{"compound": "hydroxylated (101) face of α-cristobalite SiO2 with 4.9 OH nm⁻² present as single silanols", "system": "gain peak (mostly the O-H stretch of weakly hydrogen-bonded OH bonded to Si; the lower in wavenumber of 2 such) in the infrared difference spectrum (after less before, reacting groups only, field normal to the surface, 20 cm-1 line width) of the step O-MoCl4* + SiH4 → O-MoHCl3* + SiH3Cl (earlier: MoCl5 binds at O-H and loses Cl as HCl), 1.6 nm² supercell", "method": "r2SCAN+rVV10", "remark": "such values missed their lab check in r2SCAN+rVV10; noisy force constants; the product may have lower forms", "wave number (harmonic) [cm-1]": 3719}